Simulation summary

MnNb<sub>3</sub>S<sub>6</sub> (No. 182); r2SCAN (remark: without LO-TO splitting); maximum zone-center phonon frequency (no LO-TO splitting): 409 cm-1
BiGa<sub>3</sub>(BO<sub>3</sub>)<sub>4</sub> (No. 155), holes; HSE06 + SOC; S (300 K, doping 1e+18 cm⁻³): 621 uV/K; S (300 K, doping 1e+19 cm⁻³): 424 uV/K; S (300 K, doping 1e+20 cm⁻³): 233 uV/K; S (300 K, doping 1e+21 cm⁻³): 84 uV/K
silver metagermanate (No. 19); r2SCAN (remark: without LO-TO splitting); maximum zone-center phonon frequency (no LO-TO splitting): 810 cm-1
YTiSbO<sub>6</sub> (No. 149), temperature: 300 K; r2SCAN; phonon thermal conductivity (κ<sub>ph</sub>): 8.8 W/(m·K); lattice thermal conductivity without isotope scattering: 8.8 W/(m·K); phonon thermal conductivity for a grain size of 100 nm: 5.5 W/(m·K); lattice component of thermal diffusivity: 3.6 mm²/s; ρc_v: 2.47 MJ/(m³ K); anharmonic phonon linewidth as a percentage of phonon frequency (weighted by heat capacity): 1.7
CrIrF<sub>6</sub> (No. 148), temperature: 300 K; r²SCAN+U; median phonon mean free path for heat conduction: 50 nm; v<sub>median</sub> of heat-carrying phonons: 3.4 km/s; thermal-conductivity-weighted median phonon lifetime: 15 ps
Ba<sub>3</sub>SeS<sub>2</sub> (No. 164), temperature: 300 K; r²SCAN+rVV10; median phonon mean free path for heat conduction: 37 nm; v<sub>median</sub> of heat-carrying phonons: 1.9 km/s; thermal-conductivity-weighted median phonon lifetime: 17 ps
Cu4Si (I4/m); r2SCAN; energy of the highest-frequency phonon mode: 37 meV
Sc<sub>6</sub>Te<sub>2</sub>S (No. 12); r2SCAN; distance between the nearest scandium and sulfur atoms: 2.52 angstrom; distance between the nearest scandium and tellurium atoms: 2.95 angstrom
Mn2VSe4 (C2/m), at 300 K; r2SCAN (remark: metallic, and in good metals electrons carry most of the heat; the lattice part leaves out scattering by electrons, so may be too high); phonon thermal conductivity (κ<sub>ph</sub>): 2.4 W/(m·K); lattice thermal conductivity without isotope scattering: 2.4 W/(m·K); phonon thermal conductivity for a grain size of 100 nm: 1.9 W/(m·K); lattice component of thermal diffusivity: 1.2 mm²/s; ρc_v: 1.94 MJ/(m³ K); anharmonic phonon linewidth as a percentage of phonon frequency (weighted by heat capacity): 2.6
calcium pyroborate (No. 19); r2SCAN; refractive index for polarisation parallel to the a-axis: 1.623; n<sub>b</sub>: 1.679; refractive index for light polarized along the c axis: 1.689
AuInTe<sub>2</sub> (No. 121), temperature: 300 K; r²SCAN+rVV10; κ-weighted median phonon group velocity for transport along the most conductive direction: 1.1 km/s; median lifetime of the phonons responsible for heat conduction along the easiest heat-flow direction: 15 ps
Ba<sub>3</sub>Bi<sub>2</sub>Te<sub>2</sub>S<sub>4</sub> (No. 166); r²SCAN+rVV10; pressure derivative of the highest mode frequency: 5.3 cm-1/GPa; Grüneisen constant of the highest-frequency vibration: 0.74; minimum mode Grüneisen parameter for frequencies at or above 50 cm-1: 0.38; bulk modulus (K): 36 GPa